First-principles data

NaOsO₃ (#148) was studied in PBE with spin-orbit coupling in second variation, where its MAE per unit volume K (PBE) equals 58.63 MJ/m³, its GGA-PBE anisotropy energy E_MAE per magnetic atom equals 22.527 meV and its orbital part of the moment on the most strongly magnetic atom with the Perdew-Burke-Ernzerhof functional equals -0.113 μ_B.

RbReF₅ (#123) was studied in PBE with spin-orbit coupling in second variation, where its MAE per unit volume K (PBE) equals -13.38 MJ/m³, its GGA-PBE anisotropy energy E_MAE per magnetic atom equals -11.038 meV and its orbital part of the moment on the most strongly magnetic atom with the Perdew-Burke-Ernzerhof functional equals -0.268 μ_B.

Within PBE with spin-orbit coupling in second variation, RbMoF₄ (#127) is found to have a MAE per unit volume K (PBE) of 0.30 MJ/m³, a GGA-PBE anisotropy energy E_MAE per magnetic atom of 0.190 meV and an orbital part of the moment on the most strongly magnetic atom with the Perdew-Burke-Ernzerhof functional of -0.084 μ_B.

Mn₂RuPd₄Pt₅ (#65) was studied in PBE with spin-orbit coupling in second variation, where its MAE per unit volume K (PBE) equals 2.51 MJ/m³, its GGA-PBE anisotropy energy E_MAE per magnetic atom equals 0.938 meV and its orbital part of the moment on the most strongly magnetic atom with the Perdew-Burke-Ernzerhof functional equals 0.020 μ_B.

Within PBE with spin-orbit coupling in second variation, double perovskite Sr₂FeOsO₆ is found to have a MAE per unit volume K (PBE) of 5.73 MJ/m³, a GGA-PBE anisotropy energy E_MAE per magnetic atom of 2.177 meV and an orbital part of the moment on the most strongly magnetic atom with the Perdew-Burke-Ernzerhof functional of 0.074 μ_B.